Simulation summary

(101) Ca₂LaZn₃ surface (P4/mmm), 10.3 Å film; WC; N(E) within ~0.2 eV of EF: 0.834 states/eV per atom
(010) CoTiRhSe₄ surface (Cm), 3.5 Å film; HSE06 (remark: doubtful: it includes the strain energy of another functional's geometry); surface formation energy: 0.40 J/m^2
Na10SrSn12 (I-43m), neutral H interstitial, 46-atom cell; HSE06; calculated widest gap in the density of states around EF: 0.894 eV; calculated HOMO-LUMO gap: 0.000 eV
(001) Ti₂CrCN₂ surface (Immm), 13.3 Å film; r2SCAN; surface formation energy: 2.87 J/m^2